DFT results

Within r²SCAN+rVV10, TiP2Se6 (Fdd2) is found to have a c-axis hole effective mass of 1.1 m_0, a hole effective mass along the b axis of 2.4 m_0 and a hole effective mass along the a axis of 2.6 m_0.
Cs2RbHoF6 (P21/c) was studied in DFT (r2SCAN), where its hole effective mass along the b axis equals 29 m_0, its mh* (19° from c) equals 32 m_0 and its hole mass 19° off the bc-plane normal equals 44 m_0.
LaCu3S3 (R-3) was studied in DFT (r2SCAN), where its hole effective mass mh* in the (001) plane equals 0.72 m_0 and its c-axis hole effective mass equals 1.8 m_0.
Within DFT (r2SCAN), CeGe2O6 (C2/c) is found to have a mh* (2° from c) of 7.6 m_0, a hole effective mass along the b axis of 8.9 m_0 and a hole mass 2° off the bc-plane normal of 34 m_0.
ordered K1.5Na0.5TlCl3 (C2/m) was studied in r²SCAN+rVV10, where its hole effective mass at 8° from the a axis equals 3.2 m_0, its hole effective mass along the b axis equals 5.5 m_0 and its mh* (8° from c*) equals 12 m_0.
Cs5PmO4 (Pmmn) was studied in r²SCAN+rVV10, where its hole effective mass along the a axis equals 1.8 m_0, its c-axis hole effective mass equals 3.3 m_0 and its hole effective mass along the b axis equals 3.5 m_0.
MnSc2HfS6 (R3) was studied in DFT (r2SCAN), where its hole effective mass mh* in the (001) plane equals 2.7 m_0 and its c-axis hole effective mass equals 6.2 m_0.
Rb2SrGeCl6 (P21/c) was studied in r²SCAN+rVV10, where its mh* (11° from c*) equals 1.5 m_0, its hole effective mass at 11° from the a axis equals 1.7 m_0 and its hole effective mass along the b axis equals 1.8 m_0.
CsNa2LaCl6 (R3) was studied in r²SCAN+rVV10, where its hole effective mass mh* in the (001) plane equals 4.3 m_0 and its c-axis hole effective mass equals 36 m_0.
CsAlPo2 (C2/c) was studied in r²SCAN+rVV10, where its hole effective mass at 4° from the a axis equals 0.47 m_0, its mh* (4° from c*) equals 0.82 m_0 and its hole effective mass along the b axis equals 1.2 m_0.
Within r²SCAN+rVV10, Cs2Ce2CdS6 (C2/m) is found to have a hole effective mass along the b axis of 2.7 m_0, a hole effective mass at 4° from the a axis of 3.6 m_0 and a mh* (4° from c*) of 18 m_0.
Within DFT (r2SCAN), Tl3PuF7 (Cm) is found to have a c-axis hole effective mass of 14 m_0, a hole effective mass along the b axis of 16 m_0 and a hole effective mass along a* of 30 m_0.
Ag2SeF6 (P42/mnm) was studied in DFT (r2SCAN), where its hole effective mass mh* in the (001) plane equals 1.8 m_0 and its c-axis hole effective mass equals 38 m_0.
CsCoScF6 (C2/m) was studied in r²SCAN+U, where its hole effective mass along the b axis equals 3.5 m_0.
Within DFT (r2SCAN), CsAlH5As3O12 (Cc) is found to have a hole effective mass along the a axis of 1.8 m_0.
Within DFT (r2SCAN), ordered Rb1.5Na0.5BeF4 (P-3m1) is found to have a hole effective mass mh* in the (001) plane of 26 m_0 and a c-axis hole effective mass of 8.3 m_0.